DFT results

Mo₂Pd₅Ir [Amm2, orthorhombic] ([100]–[001] shear strain: +1.12%) was studied in SevenNet-0 (machine-learned potential), where its wavenumber of the lowest-lying optical phonon at the Brillouin zone centre (negative if imaginary) equals 63.49 cm-1. Mg₂LuAs₂ [P-3m1, trigonal] was studied in SOGGA, where its wavenumber of the lowest-lying optical phonon at the Brillouin zone centre (negative if imaginary) equals 126.4 cm-1. GeSi₇C₂ [R3m, rhombohedral] (under biaxial strain of -3% in the (0001) plane) was studied in PET-MAD-S 1.6 (machine-learned potential), where its wavenumber of the lowest-lying optical phonon at the Brillouin zone centre (negative if imaginary) equals 80.28 cm-1. Ba₄BiTe₂Br [I4/mmm, tetragonal] (using the Sr₄BiTe₂Br cell parameters) was studied in r2SCAN, where its wavenumber of the lowest-lying optical phonon at the Brillouin zone centre (negative if imaginary) equals 36.73 cm-1. KNaCa2Br6 [R3] (on the lattice of KNaSr2Br6) was studied in MACE-MPA-0+D3(BJ) (machine-learned potential), where its wavenumber of the lowest-lying optical phonon at the Brillouin zone centre (negative if imaginary) equals 40.35 cm-1. BaSrCu2S2F2 [P4mm] (+2.4% shear strain between [110] and [001]) was studied in PBEsol, where its wavenumber of the lowest-lying optical phonon at the Brillouin zone centre (negative if imaginary) equals 65.91 cm-1, its ε∞ (isotropic average) equals 5.701 and its long-wavelength refractive index n∞ averaged over polarisation directions equals 2.388. Within PBEsol, GaAl₃N₄ [R3m, rhombohedral] (at 8 GPa) is found to have a wavenumber of the lowest-lying optical phonon at the Brillouin zone centre (negative if imaginary) of 123.8 cm-1, a direction-averaged lattice contribution to the thermal conductivity at room temperature of 148.0 W/mK, a 300 K lattice thermal conductivity (LTC) transverse to the c axis of 187.0 W/mK and a Tr(κL)/3 at room temperature with zero isotopic mass variance of 155.2 W/mK. VPd2Au [P4/mmm] (+1.5% uniaxial strain along [100]) was studied in SevenNet-0 (machine-learned potential), where its wavenumber of the lowest-lying optical phonon at the Brillouin zone centre (negative if imaginary) equals 75.17 cm-1. KAuSi₂ [P4/mmm, tetragonal] was studied in optPBE-vdW, where its wavenumber of the lowest-lying optical phonon at the Brillouin zone centre (negative if imaginary) equals -37.39 cm-1. Fe₄Al₃ [I4/mmm, tetragonal] was studied in MEAM (force field), where its wavenumber of the lowest-lying optical phonon at the Brillouin zone centre (negative if imaginary) equals 100.9 cm-1. dizirconium carbide [R-3m, rhombohedral] was studied in PET-OMAD-S (machine-learned potential), where its wavenumber of the lowest-lying optical phonon at the Brillouin zone centre (negative if imaginary) equals 169.8 cm-1. Y2Ni2Cu [Immm] was studied in PBEsol, where its wavenumber of the lowest-lying optical phonon at the Brillouin zone centre (negative if imaginary) equals 113.0 cm-1. CaSnO₂S [P4mm, tetragonal] was studied in MACE-MPA-0 (machine-learned potential), where its wavenumber of the lowest-lying optical phonon at the Brillouin zone centre (negative if imaginary) equals 115.6 cm-1. Within HSE06, InGa₂AlAs₄ [Pmm2, orthorhombic] (under biaxial strain of +2.4% in the (100) plane) is found to have a wavenumber of the lowest-lying optical phonon at the Brillouin zone centre (negative if imaginary) of 59.03 cm-1. Within rVV10, HfZrS₄ [P2/m, monoclinic] (-1% [010] uniaxial strain) is found to have a wavenumber of the lowest-lying optical phonon at the Brillouin zone centre (negative if imaginary) of 21.01 cm-1. Co₂PtNi [I4/mmm, tetragonal] (ε_biax = -3% in the (100) plane, all other strains zero) was studied in r2SCAN, where its wavenumber of the lowest-lying optical phonon at the Brillouin zone centre (negative if imaginary) equals 167.3 cm-1.